First-principles data

Crystal, Symmetry, System, Theory, "d_min(C–N), q = +5 [Å]", "C displacement from the ideal lattice site, charge state +5 [Å]"
Al7BN8, Cm, "C on N's site, an ordered alloy, on the 2a site with 1 B + 3 Al neighbours at a mean 1.83 Å", r²SCAN, 1.17, 2.52